Simulation summary

Q: What does r2SCAN+rVV10 give for trigonal RbCaLaBr₆ (space group P3̄1c)?
A: The band centre from the valence band top (filled shells, Br 4p) is -0.84 eV.

Q: What does r2SCAN give for tetragonal AgAuIn (space group I4mm)?
A: The unscreened plasma energy of free electrons is 8.16 eV, the least unscreened plasma energy over polarisations is 7.83 eV, the lowest plasmon is 9.69 eV, the plasmonic quality −ε1/ε2 at 633 nm is 1.7, the sunlight absorbed by an opaque piece is 21 % and the daylight through a 10 nm film is 30 %.

Task: estimate the r2SCAN result for orthorhombic ZnPtRh₂O₆ (space group Cmmm).
Answer: field gradient Vzz (Zn) 9.00 ×10²¹ V/m², field gradient's asymmetry (Zn) 0.10, quadrupole coupling size (Zn) 26.5 MHz, highest NQR line (Zn) 7.95 MHz, field gradient Vzz (Rh) -6.16 ×10²¹ V/m² and field gradient's asymmetry (Rh) 0.98

Task: estimate the r2SCAN result for orthorhombic Zr₆AsSe₂ (space group Pnnm).
Answer: energy of formation -1.08 eV per atom

Task: estimate the r2SCAN+rVV10 result for Al3AsSe3 (space group Cm).
Answer: electron mass (along b) 0.29 m_e, electron mass (at 6° from c) 0.36 m_e and electron mass (at 6° from the normal to the bc plane) 0.57 m_e

Q: What does r2SCAN give for Y2Rh2Sb (space group Immm)?
A: The reflectance (450 nm) is 47 %, the reflectance (550 nm) is 48 %, the reflectance (633 nm) is 43 % and the reflectance (650 nm) is 42 %.

Q: What does r2SCAN give for tetragonal TiVSb (space group I4/mmm)?
A: The resistivity times mean free path along worst axis is 28.7 ×10⁻¹⁶ Ω m².

Q: What does r2SCAN give for Fe4CoIr5 (space group Pmmm)?
A: The mean Bader basin volume (Fe) is 9.4 Å³, the mean Bader basin volume (Co) is 9.6 Å³ and the mean Bader basin volume (Ir) is 17.1 Å³.